Crystal	Case	Method	Remark	⁶⁷Zn quadrupolar coupling constant C_Q [MHz]
a-InGaZnO4 at a low density of 5.24 g/cm³	Zn atom (bonded to 3 O; to 4 O without the defect; 2.70 Å from the defect) at an O vacancy holding one H (charge +1; as H on metal; the missing O was bonded to 2 Ga and 1 Zn; nearest metals Ga at 1.8 Å, Ga at 2.1 Å, Zn at 2.7 Å, In at 3.6 Å and In at 3.9 Å)	HSE06 on r2SCAN geometries	such values missed their lab check; a learned potential made the glass	54.2